Simulation summary

Within HSE06, the point defect Cu_{i} in As2Se3 in C2/m is found to have a distance between Cu and its nearest neighbor As in the +1 charge state of 2.36 angstrom and a distance between Cu and its nearest neighbor As in the -1 charge state of 2.40 angstrom.

gaseous MoCl4(NEtMe) (name: tetrachloro(ethylmethylamido)molybdenum) was studied in B2GP-PLYP-D3(BJ)//ωB97X-D3(BJ) (remark: not checked against measurements; spin-contaminated), where its anion vertical detachment energy equals 3.87 eV.